We ran LAK on r2SCAN geometries on GaAs (F-43m) with a substitutional yttrium concentration of 1.4×10²¹ cm⁻³ (6.25% of the gallium sublattice) (non-SOC calculation, ordered array of neutral impurities, host at its undoped r2SCAN lattice constants) (remark: the same calculation in HSE06 missed its lab check) and found that its theoretical ΔEg on doping (host-like band edges) is 0.195 eV.